DFT results

[LDA] rhombohedral HfZrTiSe6 [R3], two-dimensional (2D) nanosheet, 2 layers: calculated band gap = 0.0 eV
[PBEsol] Li4Mg4AsP3 [P-43m] (remark: doubtful): mean electronic relative permittivity = 7.226, long-wavelength refractive index (mean over directions) = 2.688
[PBE0@PBE] cristobalite-like BAsO4(100) slab, 6.9 Å film: ionization potential = 8.7 eV
[r2SCAN] C54 TiGe2: density of states within about 0.2 eV of the Fermi level = 0.327 states/eV per atom
[PET-MAD-S 1.6 (machine-learned potential)] Hf3S4 [C2/m], (001) surface, 11.2 Å film: surface energy = 0.6 J/m²
[PBE] Sn2ZrPtS4Se4, neutral antisite Sn on the Se sublattice (SnSe) (next to 2 Sn and 1 Zr) in a sheet, 36-atom cell (remark: doubtful): work function = 5.0 eV
[r2SCAN+D3(BJ)] WMoS2Te2 [Cm], sheet, 2 layers: cleavage energy = 0.6 J/m²
[PBE] tetragonal YZnAsO [P4/nmm], neutral O vacancy (VO), 32-atom cell: mean outward shift of the defect site's first shell of neighbours = 0.044 Å, largest shift of a host atom = 0.052 Å
[PBEsol] Au3AgIn [P3m1], (11-20) surface, 6.9 Å film: density of states within about 0.2 eV of the Fermi level = 0.403 states/eV per atom
[PBEsol] TiCo6Si2Ge4 [P-6m2]: volume = 12 Å³ per atom
[PBEsol+D3(BJ)] tetragonal BeZnSe2(110) slab [I-42d], 3.9 Å film: ionization potential = 6.1 eV
[PW91] orthorhombic HfTiN(100) slab [Pmn21], 7.9 Å film: surface energy = 2.5 J/m²
[LDA] tetragonal TiTaNbC3 [I4mm], neutral Ta vacancy (VTa), 30-atom cell: density of states within about 0.4 eV of the Fermi level = 0.264 states/eV per atom
[r2SCAN+rVV10] In3AlGa2Se4Te2, sheet: mean electron effective mass = 0.22 electron masses
[MACE-MPA-0 (machine-learned potential)] BaSrScNbO6 [P4/nmm]: shear modulus (Hill average) = 85.03 GPa, Young's modulus (Hill average) = 213.2 GPa, highest zone-centre vibration of the computed cell = 792.5 cm⁻¹
[PBE] rhombohedral ordered InP0.8As0.2(11-20) slab [R3m], 4.2 Å film: surface energy = 0.4 J/m²
[PBE] Li3InGa, slab model of the (11-20) surface, about 9 Å thick, with Hg for the outermost In: work function = 3.7 eV
[r2SCAN] cuprite Cu2O, Cd-on-Cu substitution (CdCu), 1 in 16 (remark: doubtful: it includes the strain energy of another functional's geometry): substitution energy = 0.5 eV
[PBEsol+D3(BJ)] dhcp Al(0001) slab [P63/mmc], 11.8 Å film: density of states within about 0.2 eV of the Fermi level = 0.476 states/eV per atom
[PBE] orthorhombic AgCuAs2Te2(100) slab [Pmn21], 6.5 Å film: surface energy = 0.2 J/m²
[PBEsol] fluorite-type PtAl2(110) slab [Fm-3m], 12.6 Å film: work function = 4.6 eV
[PBE] Co2GeSi [P21], neutral Co vacancy (next to 6 Co, 3 Ge and 4 Si), 32-atom cell, from the pure elements (remark: doubtful: it includes the strain energy of another functional's geometry): formation energy = 1.0 eV
[PBE] cubic NiCu(110) slab [Pm-3m], 6.0 Å film: density of states within about 0.2 eV of the Fermi level = 1.471 states/eV per atom, spin polarisation near the Fermi level = -73.13 %, largest spin moment on one atom = 0.412 μB
[Stillinger-Weber (force field)] trigonal ordered Cd0.5Zn0.5S0.75Te0.25 [P3m1]: bulk modulus = 82 GPa
[GFN1-xTB (tight binding)] monoclinic ordered Ge0.375Si0.625 [Cm]: volume = 24 Å³ per atom
[PBE] tetragonal ordered Hf0.5Zr0.5N [P4/mmm]: formation energy = -1.7 eV per atom
[PBE] delta′-NbN [P63/mmc]: density of states within about 0.4 eV of the Fermi level = 0.215 states/eV per atom
[PBEsol] trigonal PtSeTe [P3m1]: density of states within about 0.2 eV of the Fermi level = 0.339 states/eV per atom
[PBE] Pt2Bi3Sb [R-3]: density of states within about 0.4 eV of the Fermi level = 0.319 states/eV per atom
[PBEsol+D3] trigonal SnSTe [P3m1], two-dimensional (2D) nanosheet, 2 layers: work function = 5.0 eV
[HSE06@PBE] AgInTe2 chalcopyrite(110) slab, 6.7 Å film: calculated smallest direct gap = 1.585 eV [experiment: bulk AgInTe2 (I-42d): smallest direct gap = 1.12 eV (300 K, absorption)]
[PBE] rock salt CdO(001) slab, 11.8 Å film (remark: doubtful: it includes the strain energy of another functional's geometry): surface energy = 0.5 J/m² [experiment: CdO (Fm-3m): mean surface energy = 0.5 J/m² (rough surface enthalpy from heat of dissolution of powder, heat of solution calorimetry)]